Computed values

PBEsol ΔSCF on r²SCAN+rVV10 geometries run on hydroxylated wurtzite ZnO(0001), with 5.6 bridging OH per nm², surface Zn atom (bonded to 4 O; 1.2 Å below the adsorbate-free surface's top heavy atom) beside intact adsorbed H2S, coverage 0.92 per nm² (remark: its lab check passed, but had no case like this; the slab has an unscreened polarization field; the slab's own field lowers the top's lines by roughly 0.2 eV against the substrate's; its calibration, in a metal, may not carry over; at best metastable, as a reacted form is lower; a bond of the surface opens) finished: Zn 2p3/2 BE (vs. E_vac of the adsorbate-free surface, one-point calibration to experiment) = 1024.08 eV